Simulation summary

According to PBEsol on HSE06 geometries, a Mg atom occupying an Al lattice site in alpha-aluminium oxide (No. 167) (charge state +1, total spin 1, approximate point group C1) has a net spin on all the Al atoms of -0.01 electrons, a net spin on all the Mg atoms of 0.01 electrons and a net spin on all the O atoms of 2.01 electrons.